Sn₂(BF₄)F₃ (P2₁/c) / a fit to the RPA's screening (on r2SCAN's bands) / inverse screening length 1.29 Å⁻¹
Ag₂Al₂TeSe₃ (C2) / a fit to the RPA's screening (on r2SCAN's bands) / inverse screening length 1.20 Å⁻¹
CdGe₂O₅ (P1̄) / a fit to the RPA's screening (on r2SCAN's bands) / inverse screening length 1.44 Å⁻¹
calcite-type ScBO₃ / a fit to the RPA's screening (on r2SCAN's bands) / inverse screening length 1.48 Å⁻¹